DFT results

OsMo₂Ti₈ (C2/m, #12), 189Os Mössbauer spectrum
functional: r2SCAN
isomer shift against a source of ¹⁸⁹Ir (Os): -1.64 mm/s

OsAgNa₂Cl₈ (P2/m, #10), 189Os Mössbauer spectrum
functional: r2SCAN+rVV10
isomer shift against a source of ¹⁸⁹Ir (Os): 0.57 mm/s

OsTc₄Ta₅ (P4/mmm, #123), 189Os Mössbauer spectrum
functional: r2SCAN
isomer shift against a source of ¹⁸⁹Ir (Os): -0.72 mm/s